According to PBE+D3(BJ), NbW3S8 [P-6m2] (-2% biaxial strain in the (0001) plane) has a perpendicular strain ε_⊥ along the (0001) normal of 0.601 %.
According to GGA-PBE, CoCu [P3m1] (-0.5% biaxial strain in the (0001) plane) has a perpendicular strain ε_⊥ along the (0001) normal of 0.302 %.
At the rev-vdW-DF2 level, TiMoS2Te2 [P-6m2] (+1% biaxial strain in the (0001) plane) shows a perpendicular strain ε_⊥ along the (0001) normal of -0.807 %.
At the GGA-PBE level, ordered RuGe0.75Si0.25 [R3] (-1% biaxial strain in the (0001) plane) shows a perpendicular strain ε_⊥ along the (0001) normal of 0.612 %.
According to GGA-PBEsol, ordered InSb0.25As0.75 [P3m1] (+1.6% biaxial strain in the (0001) plane) has a perpendicular strain ε_⊥ along the (0001) normal of -0.973 %.
At the GGA-PBEsol level, CuZnS2 [P3m1] (+2% biaxial strain in the (0001) plane) shows a perpendicular strain ε_⊥ along the (0001) normal of -1.385 %.
According to GGA-PBEsol, In3AsSb2 [P3m1] (+1% biaxial strain in the (0001) plane) has a perpendicular strain ε_⊥ along the (0001) normal of -0.625 %.
According to GGA-PBE, Al5InN6 [P31m] (+3% biaxial strain in the (0001) plane) has a perpendicular strain ε_⊥ along the (0001) normal of -1.760 %.
According to GGA-PBE, WMoN2 [P3m1] (-1.6% biaxial strain in the (0001) plane) has a perpendicular strain ε_⊥ along the (0001) normal of 0.907 %.
According to GGA-PBEsol, ordered Cd0.25Zn0.75Te [P3m1] (+1.2% biaxial strain in the (0001) plane) has a perpendicular strain ε_⊥ along the (0001) normal of -0.704 %.
At the r²SCAN level, InAlO3 [P6_3/mmc] (+1.5% biaxial strain in the (0001) plane) shows a perpendicular strain ε_⊥ along the (0001) normal of -1.312 %.
According to DFT-LDA, InAlNSb [R3m] (-1% biaxial strain in the (0001) plane) has a perpendicular strain ε_⊥ along the (0001) normal of 0.807 %.
According to PBE+D3(BJ), Hf2Zr2S3Se5 [P3m1] (+2% biaxial strain in the (0001) plane) has a perpendicular strain ε_⊥ along the (0001) normal of -0.860 %.
According to GGA-PBEsol, Cd2Mg6S5Se3 [P3m1] (-1.5% biaxial strain in the (0001) plane) has a perpendicular strain ε_⊥ along the (0001) normal of 1.364 %.
According to GGA-PBE, Ru3Co2Ga5 [R-3m] (+3% biaxial strain in the (0001) plane) has a perpendicular strain ε_⊥ along the (0001) normal of -2.038 %.
According to PBE+D3(BJ), Ga4Te2SeS [P3m1] (-1.2% biaxial strain in the (0001) plane) has a perpendicular strain ε_⊥ along the (0001) normal of 0.931 %.